V4FeOsSi2 in Pm, no. 6 by r2SCAN meta-GGA -> largest atomic magnetic moment 2.00 Bohr magnetons, J_s 0.00 T, magnitude of the spin polarization at the Fermi level 0.0 %, energy advantage of parallel spin alignment over the best alternative arrangement -33 meV per magnetic atom
Tl2V2Br5F in P-1, no. 2 by r²SCAN+U+rVV10 -> largest atomic magnetic moment 2.52 Bohr magnetons, J_s 0.00 T, energy advantage of parallel spin alignment over the best alternative arrangement -84 meV per magnetic atom